Computed values

At the r2SCAN+rVV10 level, initially bare rutile GeO2(110), after adsorbing 8.4 HF per nm² (1.07 nm² cell) (remark: from a provisional projection; sensitive to the slab's thickness) shows a mean ICOHP of the intact O–Ge back bonds before modification, for surface O bonded to 1 H of the added atoms of -7.64 eV and an average O-Ge back-bond ICOHP after surface modification (unbroken bonds, surface O with 1 added H) of -5.45 eV.